Calculated properties

HISS + one-dimensional multiphonon theory with HSE06 coupling predicts that the Li–vacancy complex (LiGa–VO) in monoclinic Ga2O3 (on the Ga site with 6 O neighbours at a mean 2.00 Å and the O site with 3 Ga neighbours at a mean 1.87 Å, net spin 1 μB at charge -1 and 0 μB at charge -2, in a metastable form at charge -1) (remark: one charge is never the lowest (negative U); the host also self-traps holes; other routes probably dominate; such values missed their lab check badly, and real capture can be far faster) has a direct non-radiative multiphonon capture cross-section for holes at 300 K, defect initially in charge state -2 of 9e-21 cm².
HSE06 on r2SCAN geometries predicts that a Ga atom (bonded to 4 O; 3.92 Å from the defect) at an O vacancy holding one H (charge +1; as H on metal; the missing O was bonded to 2 Ga and 1 Zn; nearest metals Zn at 1.6 Å, Ga at 1.7 Å, Ga at 3.1 Å, Ga at 3.1 Å and Ga at 3.3 Å) in In-Ga-Zn oxide (amorphous, 1:4:1 metal atomic ratio) (remark: such values missed their lab check; a learned potential made the glass) has a quadrupole interaction constant C_Q of the ⁷¹Ga nucleus of -20.5 MHz.
optB88-vdW//rev-vdW-DF2 predicts that the reaction MoHCp(CO)3* → MoCp(CO)3* + H* on Mo(110) precovered with 9.1 NH per nm² (1.75 nm² cell) (remark: the same calculation in rev-vdW-DF2 missed its lab check on clean surfaces' barriers; the layer has a lower arrangement that the search missed; no saddle was found on the path) has a highest energy on the proposed pathway, relative to the vapour-phase reactant of -3.67 eV and a change in peak energy of the proposed reaction pathway from the clean surface, both referenced to the gas phase of 1.55 eV.
r2SCAN on HSE06 geometries gives Si-site Ru (RuSi) in 4H-SiC (4H polytype, charge -1, spin 1/2, on the hexagonal site of Si, about Cs symmetry, nucleus: Si with 4 C at 1.87 to 1.90 Å, 3.09 Å from the atom with the most spin, mean of 2 alike) (remark: the isotropic part lacks core polarization) a Si-29 contact hyperfine constant of -10.8 MHz and a ²⁹Si dipolar hyperfine coupling T (A∥ = a_iso + 2T) of -0.74 MHz.